We ran optB88-vdW//rev-vdW-DF2 on HCN(ads) → CH(ads) + N(ads) on NbSi₂(101̄2) (Si termination, Si precoverage 3.9 nm⁻²) (in-plane cell area 1.53 nm²) (remark: the same calculation in rev-vdW-DF2 missed its lab check on clean surfaces' barriers; the search may have missed a lower arrangement of the layer; the clean surface was searched harder than the layer) and found that its ETS(covered) − ETS(clean), both relative to the gas phase is 0.71 eV.
We ran rev-vdW-DF2 on OOH on the (111) surface of rhodium precovered with 9.9 CO species per nm² (in-plane cell area 1.01 nm²) (remark: an adsorbed state may be short-lived) and found that its Bader charge on the adsorbate (net) is -0.39 e, its work function change upon adsorption, ΔΦ is -0.36 eV and its harmonic ν_max of the adsorbate is 3379 cm⁻¹.